Q: What does r2SCAN+rVV10 give for Li3Sr4CuAs4 (P6_3/mmc)?
A: The crystallographic density D_x is 4.42 g/cm3, the energy above the convex hull of competing phases is 17 meV/atom and the cohesive energy of the solid is 3.55 eV per atom.